{"formula": "ordered In0.5Al0.5N", "sg": "I-42d", "case": "Ni_{In} center", "xc": "r2SCAN with HSE06 band edges", "N_unpaired (q = +2)": 1, "N_unpaired (q = +1)": 2, "N_unpaired (q = 0)": 3, "N_unpaired (q = -1)": 2}
{"formula": "NASICON-type NaSn2P3O12", "sg": "R-3c", "case": "N_{O} center, at (0.02, 0.21, 0.19), Wyckoff 36f", "xc": "r2SCAN with HSE06 band edges", "N_unpaired (q = +1)": 2, "N_unpaired (q = 0)": 1, "N_unpaired (q = -1)": 0.00}
{"formula": "GaInBa2O5", "sg": "Imma", "case": "N_{O} center, on the 4c site with fractional coordinates (0.25, 0.25, 0.25)", "xc": "r2SCAN with HSE06 band edges", "N_unpaired (q = 0)": 1, "N_unpaired (q = -1)": 0.00}
{"formula": "MgAs4", "sg": "P41212", "case": "C_{As} center, 8b site (0.07, 0.68, 0.8)", "xc": "r2SCAN with HSE06 band edges", "N_unpaired (q = +1)": 0.00, "N_unpaired (q = 0)": 1, "N_unpaired (q = -1)": 0.00}
{"formula": "MgCd4Te5", "sg": "R3m", "case": "Te on Cd's site, site 3a at 0 0 0.4", "xc": "r2SCAN+rVV10 with HSE06 band edges", "remark": "further charges may be stable", "N_unpaired (q = +2)": 0.00, "N_unpaired (q = +1)": 1, "N_unpaired (q = 0)": 0.00, "N_unpaired (q = -2)": 0.00}
{"formula": "Zn3Ca3Te2O12", "sg": "Ia-3d", "case": "Vac_{Zn} center", "xc": "r2SCAN with HSE06 band edges", "N_unpaired (q = +4)": 0.00, "N_unpaired (q = +2)": 0.00, "N_unpaired (q = +1)": 1, "N_unpaired (q = 0)": 0.00, "N_unpaired (q = -1)": 1, "N_unpaired (q = -2)": 0.00}
{"formula": "TiAl2MgO6", "sg": "R3", "case": "Ga_{Ti} center", "xc": "r2SCAN with HSE06 band edges", "remark": "further charges may be stable", "N_unpaired (q = 0)": 1, "N_unpaired (q = -1)": 0.00}
{"formula": "CuMgInTe3", "sg": "Cm", "case": "Li on Mg's site", "xc": "r2SCAN+rVV10 with HSE06 band edges", "N_unpaired (q = 0)": 1, "N_unpaired (q = -1)": 0.00}